DFT results

B3LYP-D4/C-PCM predicts that the first transition state in the aqueous oxidation of the Si-C bond of Si(OH)2F-CH3 (a cluster model of a low-k organosilicate) by H2SO5 (3 further explicit waters, etchant at 1 mol/L, its parts already together, multistep oxidation; at this point: Si-O forms and 2 H transfers) has a silicon–carbon separation along the bond to the leaving group of 1.849 Å, an imaginary-mode frequency ν_i (magnitude) of 309 1/cm, a length of the partially formed Si-O bond of 2.077 Å and an angle between the forming bond and the leaving-group bond of 85 degrees.
B3LYP-D4/C-PCM predicts that the intermediate in the aqueous cleavage of the Si-C bond of SiF3-CH2Si(OH)3 (a cluster model of SiC or SiCO) by OH⁻ (3 further explicit waters, etchant at 1 mol/L, associative path; at this point: adduct) has a silicon–carbon separation along the bond to the leaving group of 1.930 Å.
ωB97X-D3(BJ) predicts that the transition state of the gas-phase protolysis SiHCl2CH3 + HCl → SiHCl3 + CH4 (singlet path) has a bond-breaking Si···C distance of 2.10 Å, a Mayer bond index of the breaking Si···C bond of 0.66, a bond-breaking H···Cl distance of 1.73 Å, a Mayer bond index of the breaking H···Cl bond of 0.32, a r_Si–Cl (forming bond) of 2.48 Å and a Mayer bond order of the forming Si-Cl bond of 0.59.
ωB97X-D3(BJ) predicts that the transition state of the gas-phase reaction Ru(EtCp)(dmpd) + Si(NH2)4 → Ru(dmpd)(NH2) + Si(NH2)3(cyclo[C(CH2CH3)CHCHCHCH]) (singlet path, step 1 of 2; second reactant: a molecular model of an amino group; surface modeled: silicon nitride; dmpd: 2,4-dimethylpentadienyl) (remark: another of the model's groups binds in the highest saddle, which may lie too low) has a Si–C separation for the bond created by the reaction of 2.07 Å and a Mayer bond order of the Si–C bond formed in the reaction of 0.77.
ωB97X-D3(BJ) gives the SiH2ClCH3 + BH3 → SiH3Cl + BH2CH3 TS (ligand exchange, gas phase) (on the singlet potential energy surface) a bond-breaking Si···C distance of 2.26 Å, a Mayer bond index of the breaking Si···C bond of 0.40, a bond-breaking B···H distance of 1.26 Å, a Mayer bond index of the breaking B···H bond of 0.48, a r_Si–H (forming bond) of 1.66 Å and a Mayer bond order of the forming Si-H bond of 0.45.
ωB97X-D3(BJ) predicts that the transition state of the gas-phase reaction CoCp(CO)2 + Si(OH)(OSiH3)3 → Co(OH)(CO)2 + Si(OSiH3)3(cyclo[CHCHCHCHCH]) (triplet path; second reactant: a molecular model of a lone silanol; surface modeled: silica) (remark: another of the model's groups binds in the highest saddle, which may lie too low) has a r_Si–C (forming bond) of 2.48 Å and a Mayer bond order of the forming Si-C bond of 0.36.